First-principles data

1. Sn4CoNi (space group I422): PBEsol mean density of states in a window of roughly ±0.2 eV centred on E_F 0.454 states/eV per atom
2. SnCuPd2 (space group Fm-3m), under an applied pressure of 4 GPa: optPBE-vdW mean density of states in a window of roughly ±0.2 eV centred on E_F 0.391 states/eV per atom, mean carrier speed at the Fermi energy 9.036 10⁵ m/s, enthalpy with the P4/mmm phase taken as zero -28.03 meV per atom
3. Ni3P2 (space group P-4m2), in the Rh3P2 lattice: r2SCAN mean density of states in a window of roughly ±0.2 eV centred on E_F 0.731 states/eV per atom
4. WC-type ZrSe (space group P-6m2): MS1 mean density of states in a window of roughly ±0.2 eV centred on E_F 0.090 states/eV per atom
5. MnP-type NiSi (space group Pnma), +3.6% shear strain between [001] and [100]: LDA mean density of states in a window of roughly ±0.2 eV centred on E_F 0.277 states/eV per atom
6. orthorhombic SnTi3: revTPSS mean density of states in a window of roughly ±0.2 eV centred on E_F 0.940 states/eV per atom
7. Ta2Ge (space group I4/mmm), in the Ta2Sn lattice: HSE06 mean density of states in a window of roughly ±0.2 eV centred on E_F 0.315 states/eV per atom, mean carrier speed at the Fermi energy 7.068 10⁵ m/s, isotropic shear modulus μ (Hill approximation) 72.35 GPa, Young's modulus (Voigt–Reuss–Hill average) 181.7 GPa, stiffness matrix element C11 216.3 GPa, stiffness matrix element C12 80.97 GPa
8. MoP2 (space group Cmc21), (001) plane strained biaxially by +1.6%, remaining dimensions unchanged: AM05 mean density of states in a window of roughly ±0.2 eV centred on E_F 0.187 states/eV per atom
9. Ni4Co3Fe (space group Immm), +1.6% isotropic strain within the (100) plane: vdW-DF-C09 mean density of states in a window of roughly ±0.2 eV centred on E_F 1.124 states/eV per atom, spin polarization P close to the Fermi level -70.34 %, highest spin moment of any atom 2.594 μB
10. NbSrPO2 (space group P4/mmm): r2SCAN mean density of states in a window of roughly ±0.2 eV centred on E_F 0.078 states/eV per atom
11. CrFeSr2Se6 (space group Fm-3m), under an applied pressure of 2 GPa: LAK mean density of states in a window of roughly ±0.2 eV centred on E_F 0.521 states/eV per atom, spin polarization P close to the Fermi level 32.66 %, highest spin moment of any atom 3.391 μB
12. InSc2Te (space group P63/mmc): HSE06 mean density of states in a window of roughly ±0.2 eV centred on E_F 0.448 states/eV per atom